DFT results

Crystal & Symmetry & System & Method & Remark & ΔE_sub [eV] \\
\hline
gamma-O5Ti3 & - & selenium on the oxygen site (SeO) (site 1 of 3), substitution level 1/20 & r²SCAN+rVV10 & - & 5.83 \\
Mo3Se4 & R-3 & cadmium on the molybdenum site (CdMo), substitution level 1/12 & PET-OMat-S (machine-learned potential) & - & 1.83 \\
Al2HfPt4Sc & P-6m2 & niobium on the hafnium site (NbHf), substitution level 1/4 & r²SCAN & doubtful & 1.45 \\
CdCs2MgP2 & P-4m2 & indium on the cadmium site (InCd), substitution level 1/8 & HSE06 & - & 0.82 \\